Calculated properties

* Zn2ScSbO6 (space group R3): r2SCANh total (electronic + ionic) dielectric constant 14.8
* tetragonal NbMnMg30O32 (space group No. 123): r2SCAN+U (remark: without scattering by spins) a-axis lattice thermal conductivity κ_lat at 300 K (r2SCAN+U, phonon BTE) 20.58 W/mK, b-axis lattice thermal conductivity κl at T = 300 K from Boltzmann transport theory at the r²SCAN+U level 20.58 W/mK, c-axis lattice thermal conductivity at 300 K from the Boltzmann transport equation with r2SCAN+U 19.77 W/mK, maximum directional κL at 300 K from the r2SCAN+U phonon Boltzmann transport equation 20.58 W/mK, orientation-averaged κph at 300 K with all elements monoisotopic (Boltzmann transport, r2SCAN with a Hubbard U correction) 20.94 W/mK
* tetragonal SnF4 (stannic fluoride) (space group No. 139): BSE on r2SCAN F K-edge linear dichroism 2.21 Mb, BSE core-exciton binding energy of the first F K-edge peak 1.2 eV
* orthorhombic SnCaSr(101) surface (space group No. 62): DFT-r2SCAN surface energy σ 0.69 J m-2